{"compound": "gaseous NbS", "system": "name: niobium monosulfide", "method": "ωB97M-V//ωB97X-D3(BJ)", "remark": "the doublet is spin-contaminated, so the true gap may differ much", "electronic energy of the doublet relative to the quartet [eV]": 0.41}
{"compound": "bare W(110) slab", "system": "reaction MoCl5 → MoCl4* + Cl* at a full inhibitor layer of benzaldehyde (bound by benzaldehyde → C7H5O* + ½ H2; 2.0 per nm²), less one molecule per cell,, 10 Pa gas pressure, 1.48 nm² cell", "method": "transition-state theory on r2SCAN+rVV10", "remark": "not checked against measurements; with estimated vibrations", "Arrhenius activation energy of the reaction from the adsorbed state (400 °C) [eV]": 0.41, "log10 of the prefactor of the reaction from the adsorbed state in s⁻¹ (400 °C)": 13.2, "log10 of the rate constant of the reaction from the adsorbed state in s⁻¹ (400 °C)": 10.1, "log10 of the reverse rate constant in s⁻¹ (400 °C)": 9.9, "log10 of the forward rate per site in s⁻¹, ignoring the reverse reaction (400 °C)": 4.1}
{"compound": "bare monoclinic HfO2(-111)", "system": "reacted H2O2 (split into HO2 (on Hf) and H (on O)), coverage 0.76 per nm²", "method": "r2SCAN on r2SCAN+rVV10 geometries", "remark": "other products may be lower", "shift of the vacuum level by the adsorbate (relative to the adsorbate-free surface) [eV]": -0.26}
{"compound": "normal O site near the interface of an amorphous SiO2 film on amorphous InGaZnO4", "system": "2.2 Å into the amorphous InGaZnO4 from interface 2, total charge +1, reaction: O-H → H on another O, sought towards the channel's middle", "method": "HSE06 + transition-state theory with a kT/h prefactor", "remark": "one path at one site in one model; the products have a lower arrangement; not checked against measurements", "log10 of the zero-point-corrected reverse rate per second (at 125 °C)": 8.5, "log10 of the zero-point-corrected reverse rate per second (at 400 °C)": 10.5}
{"compound": "(100) surface of β-ZrF4 with one ZrF4 unit added", "system": "reaction Zr(acac)* + 3 F* → ZrF3(acac)(g) at the added Zr atom (originally bonded to 6 F), surface unit cell of 1.54 nm²", "method": "HSE06-D3(BJ)//r2SCAN+rVV10", "remark": "not checked against measurements", "desorption energy of the etch product [eV]": 2.30}
{"compound": "Pt2Si", "space_group": "I4/mmm, #139", "system": "Pt-rich by 0.2 at.%", "method": "PBEsol + dilute-defect thermodynamics", "remark": "the same calculation in r2SCAN missed its lab check on diffusion in compounds", "effective activation energy at 300 °C of diffusion by the Pt vacancy, formation plus migration (in the basal plane) [eV]": 3.24, "effective activation energy at 300 °C of diffusion by the divacancy, formation plus migration (in the basal plane) [eV]": 2.87, "effective activation energy at 300 °C of diffusion by the Pt interstitial, formation plus migration (in the basal plane) [eV]": 2.89, "effective activation energy at 300 °C of diffusion by the Si interstitial, formation plus migration (in the basal plane) [eV]": 5.29}
{"compound": "homogeneous gas-phase protolytic reaction between SiH3N(CH3)2 and HCl producing SiH3Cl and HN(CH3)2", "method": "PBE0-D3(BJ)//ωB97X-D3(BJ)", "reaction enthalpy at 298 K [kJ/mol]": -42.1}
{"compound": "gas-phase formation of RhCl(CO)2 and SiH2ClCH2CHCH2 from Rh(CH2CHCH2)(CO)2 and SiH2Cl2 via ligand exchange", "method": "ωB97M-V//ωB97X-D3(BJ)", "remark": "not checked against measurements", "reaction enthalpy at 298 K [kJ/mol]": 114.1, "Gibbs energy of reaction at 100 °C and 1 bar [kJ/mol]": 102.1, "Gibbs energy of reaction at 200 °C and 1 bar [kJ/mol]": 99.4, "Gibbs energy of reaction at 300 °C and 1 bar [kJ/mol]": 96.8, "Gibbs energy of reaction at 400 °C and 1 bar [kJ/mol]": 94.3}
{"compound": "third transition state in the aqueous cleavage of the Si-O bond of Si(OPO(OH)2)(OSiH3)2-OSiH3 (a cluster model of SiO2) by HF2⁻", "system": "3 further explicit waters, etchant at 1 mol/L, associative path; at this point: Si-O breaks", "method": "ωB97M-V/SMD//B3LYP-D4", "Si-O Wiberg bond order (bond to the leaving group)": 0.22, "intrinsic atomic orbital charge on the central Si [e]": 1.95, "intrinsic atomic orbital charge on the leaving O [e]": -0.87}
{"compound": "LiTaO3", "space_group": "R3c, #161", "system": "LiNbO3 structure, under uniaxial tensile stress along [10-11]", "method": "DFT-r2SCAN", "lowest phonon frequency (over a small supercell's wavevectors without the translations, negative if imaginary, at 10% tensile strain) [THz]": 2.11, "lowest phonon frequency (over a small supercell's wavevectors without the translations, negative if imaginary, at 12.5% tensile strain) [THz]": 2.32}
{"compound": "elementary step SiH3OCH(CH3)2* → SiH2OCH(CH3)2* + H* over the silicon-terminated (021) facet of C49-phase TiSi2 (axis convention a < c < b)", "method": "harmonic transition-state theory on r2SCAN+rVV10//rev-vdW-DF2", "remark": "the same calculation in rev-vdW-DF2 missed its lab check on barriers; the barrier may be too low, as DFT didn't follow the whole path", "log10 of the forward rate constant in s⁻¹ (200 °C)": 11.1, "log10 of the forward rate constant in s⁻¹ (300 °C)": 11.3, "log10 of the forward rate constant in s⁻¹ (400 °C)": 11.4, "log10 of the backward rate constant in s⁻¹ (300 °C, per site at unit coverages)": 1.7, "log10 of the reaction probability per collision from the gas (300 °C)": -1.1}
{"compound": "two H trapped at one O vacancy in amorphous In–Ga–Zn–O with an In:Ga:Zn cation ratio of 4:2:3", "system": "site mean", "method": "DFT-HSE06", "remark": "a learned potential made the glass; not checked against measurements; in r2SCAN it would probably ionise first at some sites; a larger cell would probably lower r2SCAN's barrier at some sites", "lowest single-hop barrier (charge 0, from two H on metals to one H on metal and a hydroxyl) [eV]": 0.99}
{"compound": "the gas-phase dissociative ionization e⁻ + MnCl → Mn⁺ + Cl + 2 e⁻", "method": "CCSD(T)//ωB97X-D3(BJ)", "remark": "not checked against measurements", "thermochemical threshold energy at 0 K [eV]": 10.87}
{"compound": "amorphous In-Ga oxide (In:Ga = 3:1)", "system": "O atom (bonded to 2 In and 1 Ga; 2.56 Å from the defect) at an O vacancy holding one H (charge +1; as H on metal; the missing O was bonded to 2 In and 2 Ga; nearest metals Ga at 2.0 Å, In at 2.1 Å, Ga at 2.3 Å, In at 2.7 Å and Ga at 3.3 Å)", "method": "LAK on r2SCAN geometries", "remark": "such values missed their lab check; a learned potential made the glass", "quadrupole coupling C_Q of ¹⁷O [MHz]": 5.04}
{"compound": "gas-phase reaction ZnCl(dmae) → ZnCl + dmae", "system": "dmae: 2-dimethylaminoethoxo", "method": "a collision-limit estimate on CCSD(T)//PBE0-D3(BJ)", "remark": "not checked against measurements", "log10 of an upper bound on the high-pressure rate constant in s⁻¹ (200 °C)": -30.6, "log10 of an upper bound on the high-pressure rate constant in s⁻¹ (300 °C)": -21.9, "log10 of an upper bound on the high-pressure rate constant in s⁻¹ (400 °C)": -15.8}
{"compound": "gaseous Ge(OH)(hfac)⁺", "system": "doublet, cation of: (hexafluoroacetylacetonato)(hydroxo)germanium", "method": "ωB97X-D3(BJ)", "shortest Ge-O distance (center to ligand) [Å]": 1.733, "longest Ge-O distance (center to ligand) [Å]": 1.847, "smallest O-Ge-O angle [degrees]": 95, "largest O-Ge-O angle [degrees]": 105}
{"compound": "AlSb", "system": "antimony monovacancy (V_Sb), defects of charge +3 at 1×10²⁰ cm⁻³, 300 K, single-mode relaxation time approximation, no scattering by free electrons or holes", "method": "HSE06 (partly with r2SCAN force constants) + T-matrix and Boltzmann transport", "remark": "the same calculation in r2SCAN missed its lab check on dopants that give free carriers; the defect's scattering is probably a little low; a lower structure may have been missed; this charge state may not be the stable one", "phonon frequency (below which 50% of the heat is carried) [THz]": 0.87, "phonon mean free path (below which 50% of the heat is carried) [nm]": 330}
{"compound": "beta-Si3N4", "space_group": "P6_3/m, #176", "system": "phosphorus replacing nitrogen, 6h N site, charge +1, 1 unpaired electron, no free-carrier scattering, 1e20 defects/cm³, 300 K, relaxation-time approximation", "method": "PBEsol (partly with r2SCAN force constants) + T-matrix and Boltzmann transport", "remark": "the same calculation in r2SCAN missed its lab check on dopants that give free carriers; the defect's scattering is probably a little low; leaves out scattering by the defect's spin or reorientation; this method makes the pure crystal's conductivity far too high; rough, as an atom is too loosely held to be harmonic", "phonon frequency (below which 50% of the heat is carried) [THz]": 4.4, "phonon mean free path (below which 50% of the heat is carried) [nm]": 68}
{"compound": "a-Al2O3 (7.2 OH/nm²)", "system": "reaction [C5H7O2]* + Mo(CO)6 → [C5H7O2]Mo(CO)5* + CO at a full inhibitor layer of acetylacetone (enol) (bound by Hacac + OH* → C5H7O2* + H2O; 3.6 per nm²), less one molecule per cell,, 1.11 nm² surface unit cell", "method": "ωB97M-V//r2SCAN+rVV10", "remark": "not checked against measurements; one patch of a glass that a learned potential made; the slab has a lower form", "transition-state energy (relative to the separated reactants) [eV]": 0.76, "activation barrier (from the adsorbed state) [eV]": 1.30, "reaction energy (from the separated reactants to the adsorbed products) [eV]": 0.27, "reaction energy (from the separated reactants to the separated products) [eV]": 0.39}
{"compound": "zinc-blende Si0.5Ge0.5", "space_group": "F-43m, #216", "system": "pair made of a silicon-site vacancy and a germanium-site vacancy, an ordered alloy, charge -2, spin 1, about Cs symmetry, nucleus: Ge with 3 Si at 2.41 to 2.44 Å, 3.41 Å from the atom with the most spin", "method": "DD-PBE0 on HSE06 geometries", "net spin on the atom (in its Voronoi cell) [electrons]": 0.221}
{"compound": "gas-phase reaction Al(CH3)2Cp → Al(CH3) + cyclo[CH(CH3)CHCHCHCH]", "method": "optB88-vdW//PBE0-D3(BJ)", "remark": "not checked against measurements", "reaction enthalpy at 298 K [kJ/mol]": 210.8}
{"compound": "an isolated pair of neutral Na and Rh atoms", "system": "lowest electronic state found, spin-unrestricted", "method": "scalar-relativistic r2SCAN", "expectation value of S² (0.5 Å apart)": 0.00, "expectation value of S² (0.6 Å apart)": 0.72, "expectation value of S² (0.7 Å apart)": 1.79, "expectation value of S² (0.8 Å apart)": 0.00, "expectation value of S² (0.9 Å apart)": 0.00, "expectation value of S² (1 Å apart)": 0.00}
{"compound": "bare Mo(110)", "system": "reaction [C2H5S]* + Mo(CO)6 → [C2H5S]Mo(CO)5* + CO at a full inhibitor layer of ethanethiol (bound by EtSH → C2H5S* + ½ H2; 5.9 per nm²), 1.54 nm² cell, gas at 10 Pa", "method": "transition-state theory on optB88-vdW//r2SCAN+rVV10", "remark": "not checked against measurements; from a constrained structure, not a true saddle; the final products' energy is unknown; with estimated vibrations", "log10 of the net rate per site in s⁻¹, ignoring competing reactions (150 °C)": -46.0, "log10 of the net rate per site in s⁻¹, ignoring competing reactions (250 °C)": -37.9, "log10 of the net rate per site in s⁻¹, ignoring competing reactions (350 °C)": -32.4}
{"compound": "aqueous cleavage of the Si-H bond of Si(OSiH3)(SiH3)(OH)-H (a cluster model of silicon with oxygen) by F⁻", "system": "explicit solvation by 3 further H2O, 1 mol dm⁻³ etchant, by an associative mechanism", "method": "ωB97M-V/SMD//B3LYP-D4", "remark": "this method missed its lab check", "gas-phase electronic part of the Gibbs energy barrier at 25 °C [kJ/mol]": -76.1, "continuum solvation part of the Gibbs energy barrier at 25 °C [kJ/mol]": 84.7, "zero-point part of the Gibbs energy barrier at 25 °C [kJ/mol]": -2.9, "thermal enthalpy part of the Gibbs energy barrier at 25 °C [kJ/mol]": -5.0, "entropic (-TΔS) part of the Gibbs energy barrier at 25 °C [kJ/mol]": 66.4}